First-principles data

## Si–Ge bond cleavage in Si(GeH3)(OH)2-GeH3 (a cluster model of SiGe) by aqueous F⁻ in the presence of NH4⁺, associative mechanism, 3 additional explicit waters, preformed etchant complex at 1 mol/L
ωB97M-V/C-PCM//B3LYP-D4 results
remark: this method missed its lab check; ωB97M-V's barriers for Ge and SiGe are far above those from measured etch rates
effective activation Gibbs energy at 25 °C (maximum rise above the lowest preceding minimum, reactants included): 30.9 kJ mol⁻¹
lg(k/s⁻¹) per bond from Eyring theory at 25 °C and c(preassociated etchant) = 1 mol/L: 7.4

## amorphous InGaZnO4 generated with a cooling rate of 270 K/ps, In atom (bonded to 6 O; 3.52 Å from the defect) at an O vacancy (charge 0; the missing O was bonded to 1 In and 2 Ga; nearest metals Ga at 1.7 Å, In at 2.0 Å, Ga at 2.1 Å, Ga at 3.0 Å and Zn at 3.3 Å)
r2SCAN results
remark: not checked against measurements; a learned potential made the glass; with the core hole its sign may differ
In 1s binding energy shift in the initial-state approximation, relative to the In mean in the pristine film: -0.53 eV
initial-state In 1s core-level binding energy shift relative to the same atom in the defect-free structure: -0.06 eV

## SiH3SiHSiH3 adsorbed on Ni/Si-terminated NiSi(111) precovered with 1.9 (Cp) per nm², 1.54 nm² cell
optB88-vdW//rev-vdW-DF2 results
remark: the same calculation in rev-vdW-DF2 missed its lab check on clean surfaces
ΔEf [SiH4(g)/H2(g) reference]: -1.35 eV

## [Cu(C5H7NO4)(H2O)]− in water, distorted T-shaped, singlet, ligand bound by 1 amine N and 1 carboxyl O; ligand, in any protonation state: L-glutamate
ωB97M-V/SMD//B3LYP-D4 with no outer waters results
partial charge on Cu from IAO population analysis: 0.72 e
intrinsic atomic orbital charge on the L-glutamate ligand: -1.73 e
intrinsic atomic orbital (IAO) charge of the aqua ligand: 0.02 e
highest IAO charge on any H atom: 0.429 e

## silanol-terminated SiO2 (α-cristobalite, (101) face) with 4.9 single ≡Si–OH sites per nm², C atom (in C9H17N2Zr; bonded to H, 2 C and Zr; one of 5 alike) of the adsorbed product of the step O-H* + ZrCp(NMe2)3 → O-Zr(C5H5)(NMe2)2* + HNMe2, coverage 0.61 × 10¹⁴ cm⁻²
PBEsol ΔSCF on r2SCAN+rVV10 geometries results
remark: not checked against measurements; the product may have lower forms
core-level C 1s binding-energy shift (relative to C bonded to H, 2 C and Zr in gaseous ZrCp(NMe2)3): 0.36 eV

## bare TiN(100) versus amorphous SiO2 with 4.1 OH per nm², initial uptake of (2,4-dimethylpentadienyl)(ethylcyclopentadienyl)ruthenium after the inhibitor trimethoxy(propyl)silane (100 Pa; a layer with a one-molecule gap in each cell wherever it stays), precursor at 10 Pa
transition-state theory on rev-vdW-DF2//r2SCAN+rVV10 (no better than guessing on published processes) results
remark: this method missed its lab check on sticking probabilities; first steps on ideal surfaces, not a film's selectivity; one patch of a glass that a learned potential made; the limits are for a further step that takes 1 s or no time; the slab has a lower form; this approach missed its lab check on selectivity; uptake on SiO2 is rough; uptake on TiN(100) may be too high
lower-bound estimate of the decadic logarithm of the uptake-rate ratio of TiN(100) to SiO2 at 150 °C: -10.3
lower-bound estimate of the decadic logarithm of the uptake-rate ratio of TiN(100) to SiO2 at 250 °C: -2.9
lower-bound estimate of the decadic logarithm of the uptake-rate ratio of TiN(100) to SiO2 at 350 °C: -4.1
upper limit of log10 of the uptake rate on TiN(100) over that on SiO2 at 150 °C: 2.4
upper limit of log10 of the uptake rate on TiN(100) over that on SiO2 at 250 °C: 1.2
upper limit of log10 of the uptake rate on TiN(100) over that on SiO2 at 350 °C: 0.0

## amorphous mixed oxide of indium, gallium and zinc in the atomic proportions 1:2:1, Ga atom (bonded to 4 O at 1.82 to 1.87 Å) (the higher in coupling of 2 such), melt-quench model no. 4, without defects
LAK on r2SCAN geometries results
remark: such values missed their lab check; a learned potential made the glass
⁷¹Ga quadrupolar coupling constant C_Q: 11.7 MHz

## m-zirconium dioxide, complex formed by F on the O site and an O-site vacancy, charge 0, spin 1/2, on the O site with 4 Zr at a mean 2.21 Å and the O site with 3 Zr at a mean 2.09 Å, about C1 symmetry, nucleus: O with 3 Zr at 2.05 to 2.14 Å, 5.08 Å from the atom with the most spin
DD-PBE0 on HSE06 geometries results
¹⁷O isotropic hyperfine coupling constant: -4.66 MHz
anisotropic ¹⁷O hyperfine coupling constant b (A∥ = a + 2b): -0.73 MHz
nuclear quadrupole coupling constant of ¹⁷O: -0.72 MHz
spin density integrated over the atom's Voronoi cell: 0.006 electrons

## hydroxylated MgO(111) at a bridging OH density of 13.1 nm⁻², reaction O-H* + SiMe3(NMe2) → O-SiMe3* + HNMe2 (first ligand exchange), slab model with a 0.91 nm² lateral cell
rev-vdW-DF2//r2SCAN+rVV10 results
remark: not checked against measurements
adsorption energy before reaction (negative if bound): -0.51 eV

## amorphous HfO2 with 6.7 OH per nm², reaction O-[C3H9Si]* + Hf(NMe2)4 → O-Hf(NMe2)3* + [C3H9Si]NMe2 (Hf(NMe2)4 = tetrakis(dimethylamido)hafnium) at a full inhibitor layer of (dimethylamino)trimethylsilane (bound by SiMe3(NMe2) + H* → SiC3H9* + C2H7N; 2.5 per nm²), 1.19 nm² cell
ωB97M-V//r2SCAN+rVV10 results
remark: not checked against measurements; an unconfirmed saddle; one patch of a glass that a learned potential made; other bonds change too
transition-state energy relative to the separated reactants: 0.65 eV
ΔE‡ (from the adsorbed state): 1.75 eV

## one F atom replacing one O atom in amorphous In-Ga oxide (In:Ga atomic ratio 2:1), EF at CBM, vs. ½F2 and ½O2, original O-site coordination: 1 Ga (1.83 Å) + 2 In (2.03, 2.11 Å)
DD-PBE0 results
remark: a learned potential made the glass; not checked against measurements; one site in one model; the ion has left its site, so it's more like an interstitial near a neutral vacancy
defect formation energy, q = -1: 0.65 eV

## amorphous HfAl, melt-quenched
PBEsol results
remark: a learned potential made the glass
typical nearest-neighbour Al–Al separation: 2.61 angstrom
typical nearest-neighbour distance from Al to Hf: 2.79 angstrom
typical nearest-neighbour Hf–Hf separation: 2.98 angstrom